Computed values

| compound | system | method | remark | polarisation switching barrier [meV per formula unit] | energy of the polarization-reversed state with respect to the starting state, for a fixed dopant arrangement [meV per formula unit] | Psp (half the switching charge along c) [μC/cm²] |
|---|---|---|---|---|---|---|
| polar orthorhombic (space group No. 29) HfO2 co-substituted with Gd (12.5% of cation sites) and Ge (6.25% of cation sites) plus compensating O-site vacancies (3.12% of O sites) | stress-free, one quasi-random Hf26Gd4Ge2O62 cell, uniform polarization reversal with oxygen crossing the cation planes, through Pbcm | DFT (r2SCAN) | not checked against measurements; includes an atom's hop to another site | 189.1 | 12.5 | 74.5 |
| polar orthorhombic (Pca21) Hf0.5Zr0.5O2 with Y on 3.12% of the cation sites, Sc on 3.12% of the cation sites and compensating vacancies on 1.56% of the O sites | stress-free, one quasi-random Hf15Zr15YScO63 cell, uniform polarization reversal through the tetragonal structure | DFT-PBEsol | not checked against measurements | 45.1 | 9.3 | 50.3 |